Within WC, ZnBi2F8 in C2/m (remark: doubtful: it includes the strain energy of another functional's geometry) is found to have an E_f of -2.36 eV per atom. Within SOGGA, W2Pd3Pt3 in C222 is found to have an E_f of -0.20 eV per atom.